First-principles data

rev-vdW-DF2 gives Ta₅Sn intermetallic (space group Cmmm) an average DOS within approximately ±0.2 eV of the Fermi level of 0.741 states/eV per atom. PBEsol gives the (112̄0) surface of nickel cobalt germanide NiCo₂Ge₂ (space group P6̄m2) (5.8 Å film) (remark: not the ground state) an average DOS within approximately ±0.2 eV of the Fermi level of 0.983 states/eV per atom, a spin polarization ratio near the Fermi energy of -45.43 % and a largest single-site spin moment (m_max) of 0.998 μB. WC gives the (010) surface of Sc5SeS5 (space group P-1) (16.4 Å film) an average DOS within approximately ±0.2 eV of the Fermi level of 0.413 states/eV per atom. HSE06+D3(BJ) predicts that OsOF₃ (space group Cmcm) (remark: doubtful) has an average DOS within approximately ±0.2 eV of the Fermi level of 0.115 states/eV per atom. r²SCAN gives the (0 0 1) surface of zirconium zinc carbide Zr₂ZnC (space group Cmcm) (9.1 Å film) an average DOS within approximately ±0.2 eV of the Fermi level of 0.585 states/eV per atom. r2SCAN+SOC predicts that the (100) surface of TiSiNbGe3 (space group C2) (8.6 Å film) has an average DOS within approximately ±0.2 eV of the Fermi level of 0.523 states/eV per atom. r²SCAN gives a (11-20) film of RuB (about 7 Å thick, with Os for the outermost Ru) an average DOS within approximately ±0.2 eV of the Fermi level of 0.548 states/eV per atom. r²SCAN predicts that the (1 1 0) surface of TiV₄Pt₅ intermetallic (space group P4/mmm) (7.6 Å film) has an average DOS within approximately ±0.2 eV of the Fermi level of 1.184 states/eV per atom. PBEsol gives EuOF (space group R-3m) an average DOS within approximately ±0.2 eV of the Fermi level of 1.570 states/eV per atom, a spin polarization ratio near the Fermi energy of 100 % and a largest single-site spin moment (m_max) of 6.021 μB. BEEF-vdW gives a (11-20) film of HfAgZn intermetallic (about 9 Å thick, with In for the outermost Ag) an average DOS within approximately ±0.2 eV of the Fermi level of 0.555 states/eV per atom. HSE06 gives the (100) surface of Ir4Al (space group I4/m) (9.0 Å film) an average DOS within approximately ±0.2 eV of the Fermi level of 0.511 states/eV per atom. HSE06 predicts that the (111) surface of L12 TiIr3 (space group Pm-3m) (8.9 Å film) has an average DOS within approximately ±0.2 eV of the Fermi level of 0.715 states/eV per atom.